First-principles data

Compound & Symmetry & System & Functional & Remark & Result & lab value \\
\hline
Sr$_3$ZrHfTiO$_9$ & No. 38 & at 12 GPa & DFT (LDA) & - & cell volume per atom 12.2 Å³/atom & - \\
NiCu$_2$Al$_2$ & No. 160 & - & DFT (r2SCAN) & - & density of electronic states g(E) within roughly 0.2 eV on either side of the Fermi level 0.454 states/eV per atom & - \\
MoSeTe & No. 160 & - & vdW-DF2 & - & average electron effective mass 1.00 m_0 & - \\
scandium aluminate (ScAlO$_3$) & No. 221 & - & MACE-MPA-0 (machine-learned potential) & - & G$_H$ 124.8 GPa; VRH-averaged elastic modulus E 314.0 GPa; energy per atom referenced to the R$\bar{3}$c structure 319.8 meV/atom; ν$_H$ 0.258; polycrystalline longitudinal elastic wave velocity v$_l$ 9.598 km s⁻¹; v$_t$ (polycrystal) 5.480 km s⁻¹ & ScAlO3 (perovskite, Pnma): shear modulus 140 GPa (isotropic aggregate), longitudinal speed of sound 10.08 km/s (isotropic aggregate value), transverse speed of sound 5.72 km/s (isotropic aggregate) \\
MgCoO$_2$ & No. 8 & +0.5% biaxial strain in the (100) plane & MACE-MPA-0 (machine-learned potential) & - & cell volume per atom 12.3 Å³/atom & - \\
TiVSi$_2$ & No. 65 & - & DFT-PBE & doubtful & average electron speed at the Fermi level 3.334 10⁵ m/s & - \\
TiTaW2Mo4 & P4/mmm & +2.25% biaxial strain in the (001) plane & DFT-PBEsol & - & density of electronic states g(E) within roughly 0.2 eV on either side of the Fermi level 0.601 states/eV per atom; energy relative to the unstrained structure 23.25 meV/atom; mean biaxial stress (tension positive) 10.57 GPa & - \\
Li3N & P6/mmm & -0.5% biaxial strain in the (0001) plane & GW (G0W0@PBEsol) & - & theoretical E$_g$ 1.89 eV & unstrained Li3N (P6/mmm): band gap 2.2 eV (300 K) \\
AuAg$_2$In & No. 156 & +2.4% biaxial strain in the (11-20) plane, other dimensions held & DFT-PBE & - & mean nearest-neighbor separation 2.963 Å; min. In–1NN distance 3.034 Å; longest In bond length in the first coordination shell 3.142 Å & - \\
AuC6 & P6/mmm & - & DFT-PBEsol & - & cell volume per atom 12.3 Å³/atom & - \\
B$_2$NP & No. 187 & - & rev-vdW-DF2 & - & E$_f$ 0.11 eV/atom & - \\
AlBN$_2$ & No. 59 & - & optB88-vdW & doubtful & direction-averaged hole mass m$_h$ (harmonic mean) 1.067 m_0 & - \\